DFT-r2SCAN gives Ta4Nb2C5 (space group C2/m) a r.m.s. velocity on the Fermi surface of 4.63 10⁵ m/s, a plasma energy along the a direction of 4.10 eV, an unscreened plasma frequency along b of 3.98 eV and an intraband plasma frequency for c-axis polarisation of 3.50 eV.
DFT-r2SCAN predicts that Ti2NbPd (space group No. 123) has a r.m.s. velocity on the Fermi surface of 4.53 10⁵ m/s, a plasma energy along the a direction of 5.49 eV, an unscreened plasma frequency along b of 5.49 eV and an intraband plasma frequency for c-axis polarisation of 3.94 eV.
DFT-r2SCAN gives TcRu3 (space group No. 194) a r.m.s. velocity on the Fermi surface of 5.27 10⁵ m/s, a plasma energy along the a direction of 6.04 eV, an unscreened plasma frequency along b of 6.04 eV and an intraband plasma frequency for c-axis polarisation of 6.97 eV.
DFT-r2SCAN gives Mg2Zn3Al (space group R-3m) a r.m.s. velocity on the Fermi surface of 9.49 10⁵ m/s.
DFT-r2SCAN gives Na2LiAu4 (space group R-3m) a r.m.s. velocity on the Fermi surface of 9.69 10⁵ m/s, a plasma energy along the a direction of 4.15 eV, an unscreened plasma frequency along b of 4.15 eV and an intraband plasma frequency for c-axis polarisation of 4.14 eV.
DFT-r2SCAN predicts that LuRu6P4 (space group P-6m2) has a r.m.s. velocity on the Fermi surface of 3.55 10⁵ m/s, a plasma energy along the a direction of 2.24 eV, an unscreened plasma frequency along b of 2.24 eV and an intraband plasma frequency for c-axis polarisation of 4.36 eV.
DFT-r2SCAN gives D024 TiPd3 a r.m.s. velocity on the Fermi surface of 3.09 10⁵ m/s, a plasma energy along the a direction of 2.27 eV, an unscreened plasma frequency along b of 2.27 eV and an intraband plasma frequency for c-axis polarisation of 2.60 eV.
DFT-r2SCAN gives Ta3Te2 (space group No. 139) a r.m.s. velocity on the Fermi surface of 5.86 10⁵ m/s, a plasma energy along the a direction of 5.03 eV, an unscreened plasma frequency along b of 5.03 eV and an intraband plasma frequency for c-axis polarisation of 1.47 eV.
DFT-r2SCAN predicts that ZrIn (space group No. 123) has a r.m.s. velocity on the Fermi surface of 6.11 10⁵ m/s, a plasma energy along the a direction of 5.44 eV, an unscreened plasma frequency along b of 5.44 eV and an intraband plasma frequency for c-axis polarisation of 4.15 eV.
DFT-r2SCAN predicts that Ti3C2N (space group No. 71) has a r.m.s. velocity on the Fermi surface of 6.59 10⁵ m/s, a plasma energy along the a direction of 5.26 eV, an unscreened plasma frequency along b of 5.68 eV and an intraband plasma frequency for c-axis polarisation of 5.09 eV.
DFT-r2SCAN gives NiIrB (space group No. 43) a r.m.s. velocity on the Fermi surface of 2.53 10⁵ m/s, a plasma energy along the a direction of 2.93 eV, an unscreened plasma frequency along b of 2.56 eV and an intraband plasma frequency for c-axis polarisation of 3.03 eV.
DFT-r2SCAN predicts that MgCu2-type YPt2 has a r.m.s. velocity on the Fermi surface of 4.74 10⁵ m/s, a plasma energy along the a direction of 3.74 eV, an unscreened plasma frequency along b of 3.74 eV and an intraband plasma frequency for c-axis polarisation of 3.74 eV.
DFT-r2SCAN predicts that Sc3MgN (space group No. 221) has a r.m.s. velocity on the Fermi surface of 1.13 10⁵ m/s.
DFT-r2SCAN gives Ba4In2N (space group No. 141) a r.m.s. velocity on the Fermi surface of 2.45 10⁵ m/s, a plasma energy along the a direction of 1.89 eV, an unscreened plasma frequency along b of 1.89 eV and an intraband plasma frequency for c-axis polarisation of 0.71 eV.
DFT-r2SCAN gives AgAuCd2 (space group No. 225) a r.m.s. velocity on the Fermi surface of 14.95 10⁵ m/s, a plasma energy along the a direction of 8.75 eV, an unscreened plasma frequency along b of 8.75 eV and an intraband plasma frequency for c-axis polarisation of 8.75 eV.
DFT-r2SCAN predicts that LaPtSi2 (space group Cmcm) has a r.m.s. velocity on the Fermi surface of 6.64 10⁵ m/s, a plasma energy along the a direction of 5.00 eV, an unscreened plasma frequency along b of 3.30 eV and an intraband plasma frequency for c-axis polarisation of 4.71 eV.
DFT-r2SCAN predicts that Ti3Nb (space group No. 59) has a r.m.s. velocity on the Fermi surface of 3.02 10⁵ m/s, a plasma energy along the a direction of 3.80 eV, an unscreened plasma frequency along b of 3.80 eV and an intraband plasma frequency for c-axis polarisation of 4.18 eV.
DFT-r2SCAN gives Zr3InN (space group Cmcm) a r.m.s. velocity on the Fermi surface of 4.34 10⁵ m/s, a plasma energy along the a direction of 5.02 eV, an unscreened plasma frequency along b of 1.93 eV and an intraband plasma frequency for c-axis polarisation of 2.96 eV.
DFT-r2SCAN predicts that Sc2CSb (space group No. 194) has a r.m.s. velocity on the Fermi surface of 7.28 10⁵ m/s.
DFT-r2SCAN gives Sc2Mo (space group No. 63) a r.m.s. velocity on the Fermi surface of 2.00 10⁵ m/s, a plasma energy along the a direction of 1.81 eV, an unscreened plasma frequency along b of 2.61 eV and an intraband plasma frequency for c-axis polarisation of 2.41 eV.
DFT-r2SCAN gives Pd4Ge (space group No. 114) a r.m.s. velocity on the Fermi surface of 4.17 10⁵ m/s, a plasma energy along the a direction of 3.90 eV, an unscreened plasma frequency along b of 3.90 eV and an intraband plasma frequency for c-axis polarisation of 2.62 eV.
DFT-r2SCAN gives NbAu (space group No. 67) a r.m.s. velocity on the Fermi surface of 6.32 10⁵ m/s, a plasma energy along the a direction of 6.92 eV, an unscreened plasma frequency along b of 6.34 eV and an intraband plasma frequency for c-axis polarisation of 5.09 eV.
DFT-r2SCAN predicts that HfNb3C4 (space group No. 221) has a r.m.s. velocity on the Fermi surface of 7.85 10⁵ m/s, a plasma energy along the a direction of 6.62 eV, an unscreened plasma frequency along b of 6.62 eV and an intraband plasma frequency for c-axis polarisation of 6.62 eV.
DFT-r2SCAN predicts that Sc3As2S (space group No. 71) has a r.m.s. velocity on the Fermi surface of 6.78 10⁵ m/s, a plasma energy along the a direction of 3.83 eV, an unscreened plasma frequency along b of 4.37 eV and an intraband plasma frequency for c-axis polarisation of 4.21 eV.
DFT-r2SCAN predicts that W3Sn (space group Pm-3n) has a r.m.s. velocity on the Fermi surface of 6.08 10⁵ m/s.
DFT-r2SCAN gives Sc2Cu2P3 (space group No. 166) a r.m.s. velocity on the Fermi surface of 4.26 10⁵ m/s, a plasma energy along the a direction of 3.59 eV, an unscreened plasma frequency along b of 3.59 eV and an intraband plasma frequency for c-axis polarisation of 2.21 eV.
DFT-r2SCAN predicts that K5Bi2Sb2 (space group No. 12) has a r.m.s. velocity on the Fermi surface of 3.19 10⁵ m/s, a plasma energy along the a direction of 0.50 eV, an unscreened plasma frequency along b of 1.85 eV and an intraband plasma frequency for c-axis polarisation of 0.70 eV.
DFT-r2SCAN predicts that Na3Ag (space group No. 59) has a r.m.s. velocity on the Fermi surface of 8.49 10⁵ m/s, a plasma energy along the a direction of 4.84 eV, an unscreened plasma frequency along b of 4.91 eV and an intraband plasma frequency for c-axis polarisation of 4.91 eV.
a sum over the Fermi surface (r2SCAN on LDA's structure, without spin-orbit coupling) predicts that Pt2Te3 (space group No. 166) has a r.m.s. velocity on the Fermi surface of 7.47 10⁵ m/s, a ρλ of 24.8 10⁻¹⁶ Ω m², a product of bulk resistivity and mean free path along the most favourable axis of 19.4 10⁻¹⁶ Ω m², a ρλ along the worst axis of 56.3 10⁻¹⁶ Ω m² and a current spin polarization (I_maj − I_min)/(I_maj + I_min) of 0.00 %.
DFT-r2SCAN predicts that LiY4Mg3 (space group No. 166) has a r.m.s. velocity on the Fermi surface of 2.86 10⁵ m/s, a plasma energy along the a direction of 3.02 eV, an unscreened plasma frequency along b of 3.02 eV and an intraband plasma frequency for c-axis polarisation of 3.09 eV.
DFT-r2SCAN predicts that Ba2In2Sb3 (space group C2/m) has a r.m.s. velocity on the Fermi surface of 3.87 10⁵ m/s, a plasma energy along the a direction of 0.84 eV, an unscreened plasma frequency along b of 1.95 eV and an intraband plasma frequency for c-axis polarisation of 1.35 eV.
DFT-r2SCAN predicts that Zr2Co2Pb (space group No. 127) has a r.m.s. velocity on the Fermi surface of 4.31 10⁵ m/s, a plasma energy along the a direction of 1.77 eV, an unscreened plasma frequency along b of 1.77 eV and an intraband plasma frequency for c-axis polarisation of 3.84 eV.